First-principles data

With PBE0@PBE, we obtain for Hf3GeSi2N8 (Pm) a calculated bandgap energy of 4.00 eV.

Calculations on the (110) surface of Mn2CoPd (P4/mmm) (6.2 Å film) with vdW-DF2 (remark: doubtful: it includes the strain energy of another functional's geometry) yield a specific surface energy of 1.64 J m-2.

With rSCAN, we obtain for the (110) surface of Na2BrF (P4/mmm) (11.2 Å film) a calculated bandgap energy of 5.19 eV.

Calculations on the (11-20) surface of Si2GeSn (R3m) (4.1 Å film, hydrogen-capped) with DFT (PBE) yield an electron affinity (EA) of 3.10 eV.

Calculations on the (110) surface of RuRh2CoAl4 (P4mm) (film thickness 4.2 Å) with DFT (PBEsol) yield an average nearest-neighbor distance of 2.491 Å, a separation of the film's two opposite outermost atomic planes of 2.182 Å and a closest atom–atom distance of 2.410 Å.

With PBE+D3(BJ), we obtain for Zn_In in LiInBr2I2 (P2/m) (1 in every 4 substituted) (remark: doubtful) a total spin magnetic moment of the cell of 0.307 Bohr magnetons and a largest on-site spin moment of 0.029 Bohr magnetons.

With PET-OMAD-S (machine-learned potential), we obtain for an ultrathin sheet of ordered TiS1.5Se0.5 (Cm) (1-layer) (remark: doubtful: it includes the strain energy of another functional's geometry) a formation energy from the elements of -1.15 eV/atom.

With PBE+D3(BJ), we obtain for Se_Te in 1T-PtTe2 (1 in every 18 substituted) a density of electronic states g(E) within roughly 0.4 eV on either side of the Fermi level of 0.378 states/eV per atom.

With DFT (PBEsol), we obtain for Al_Si (site 1 of 2) in 4H-SiC (P6_3mc) (biaxial ε_∥ = +1% on (0001), doping level 1/16) (remark: doubtful) a total spin magnetic moment of the cell of 0.069 Bohr magnetons and a largest on-site spin moment of 0.006 Bohr magnetons.

With DFT (PBE), we obtain for Te substituting for S (site 1 of 3) in a sheet of TaSn2S3Se3 (1 in 9) a lattice parameter a of 3.694 Å, a cell parameter along the b axis of 20.24 Å, a vertical distance between the top and bottom atoms of 3.349 Å, a mean dopant–neighbour distance over the 3 closest atoms of 2.936 Å and an areal strain based on area per atom of 1.962 %.

Calculations on Sc3CoC4 (Immm) with PW91 yield a density of electronic states g(E) within roughly 0.2 eV on either side of the Fermi level of 0.372 states/eV per atom.

Calculations on In_Hf in hafnon (HfSiO4) (1 in every 6 substituted) with DFT (PBE) yield a lattice parameter a of 6.647 Å, a unit-cell edge length c of 6.033 Å, a mean dopant–neighbour distance over the 8 closest atoms of 2.281 Å and a volumetric strain based on volume per atom of 1.253 %.

Calculations on P_Se (next to 3 Nb) in NbWS2Se2 (P3m1) (1 in every 8 substituted) with DFT (PBE) (remark: doubtful: it includes the strain energy of another functional's geometry) yield a substitutional energy of 1.47 eV.

With DFT (PBE), we obtain for the (100) surface of Co2HfSi2 (I4/mmm) (film thickness 3.7 Å) a specific surface energy of 2.42 J m-2.

Calculations on Sn_Bi in maldonite (Au2Bi) (1 in every 8 substituted) with DFT (PBE) yield a lattice parameter a of 8.072 Å, a mean dopant–neighbour distance over the 16 closest atoms of 3.375 Å and a volumetric strain based on volume per atom of -0.358 %.

Calculations on the (11-20) surface of CaCuP (P63/mmc) (6.0 Å film) with DFT (r2SCAN) yield an average nearest-neighbor distance of 2.448 Å, a separation of the film's two opposite outermost atomic planes of 4.181 Å and a closest atom–atom distance of 2.222 Å.

Calculations on a neutral Nb interstitial in NbP (I41md) (36-atom cell) with DFT (PBEsol) yield a max. displacement of host atoms of 2.096 Å.

With DFT (PBE), we obtain for the (11-20) surface of Ga2Al2N3P (P3m1) (film thickness 8.3 Å) an average nearest-neighbor distance of 1.943 Å, a separation of the film's two opposite outermost atomic planes of 8.174 Å and a closest atom–atom distance of 1.798 Å.

With DFT (r2SCAN), we obtain for V_Se (q = 0) (next to 2 Ga and 4 In) in ordered In0.5Ga0.5Se (P4/mmm) (supercell size: 32 atoms) a density of electronic states g(E) within roughly 0.4 eV on either side of the Fermi level of 0.304 states/eV per atom.

Calculations on the (100) surface of Fe2Co5 (C2/m) (film thickness 8.1 Å) with DFT (PBEsol) yield an average nearest-neighbor distance of 2.372 Å, a separation of the film's two opposite outermost atomic planes of 7.314 Å and a closest atom–atom distance of 2.331 Å.

Calculations on ZnCd2S3 (Cmc2_1) with PBE0 yield a calculated bandgap energy of 3.15 eV.

Calculations on Cd_In in Ir3In (Pm-3m) (1 in every 8 substituted) with DFT (PBEsol) yield a density of electronic states g(E) within roughly 0.4 eV on either side of the Fermi level of 0.991 states/eV per atom.

With PET-OMAD-S (machine-learned potential), we obtain for ordered Zn0.25Cd0.75Te (P-43m) an atomic volume of 32.6 Å3/atom.

Calculations on Ta_W (q = 0) in Ta7W (Im-3m) (32-atom cell, Ta-rich growth conditions) with DFT (PBEsol) (remark: doubtful: it includes the strain energy of another functional's geometry) yield a defect formation energy of -0.01 eV.

With DFT (r2SCAN), we obtain for Bi_Ge in Mg2GeSiN4 (Pc) (1 in every 4 substituted) a total spin magnetic moment of the cell of 1 Bohr magnetons and a largest on-site spin moment of 0.218 Bohr magnetons.

Calculations on Ga4Al4Sb7As (R3m) with PET-MAD-S 1.6 (machine-learned potential) yield a formation energy from the elements of -0.27 eV/atom.

With revPBE+D3(BJ), we obtain for MgO a compression modulus of 155 GPa. Measurements on it find a bulk modulus of 162.8 GPa (298 K, isothermal).

Calculations on H_i (q = 0) in tetragonal CaWO4 (supercell size: 24 atoms) with HSE06@PBE yield a calculated maximum bandgap in the neighbourhood of the Fermi energy of 3.735 eV, a calculated energy gap between occupied and unoccupied states of 1.892 eV, a total spin magnetic moment of the cell of 1 Bohr magnetons and a largest on-site spin moment of 0.667 Bohr magnetons.

With DFT (PBEsol), we obtain for Sc3AlGa4O12 (R3) a conduction-band effective mass of 0.43 m_e.

With rigid-ion Morse (force field), we obtain for Ba3SrZr2O8 (Amm2) a Voigt–Reuss–Hill shear modulus of 55.20 GPa, an E_VRH of 142.3 GPa, a max. Γ phonon freq. (computed cell) of 934.8 cm-1, a ΔH_mix relative to Sr2ZrO4 (I4/mmm) and Ba2ZrO4 (I4/mmm) of 5.397 meV atom⁻¹, a Poisson's ratio (Hill) of 0.289 and a polycrystalline P-wave velocity of 5.693 km/s.

With DFT (PBEsol), we obtain for ordered RuGe0.5Si0.5 (P2_1) a lattice parameter a of 4.755 Å, a cell parameter along the b axis of 4.763 Å, a unit-cell edge length c of 4.770 Å, a mass density of 9.312 g/cm3, an average nearest-neighbor distance of 2.412 Å and a conventional-cell β of 90.95 °.

With SCAN, we obtain for Te_S (next to 1 Cd and 3 Mg) in ordered Mg0.5Cd0.5S (P3m1) (1 in every 18 substituted) (remark: doubtful: it includes the strain energy of another functional's geometry) a substitutional energy of 1.35 eV.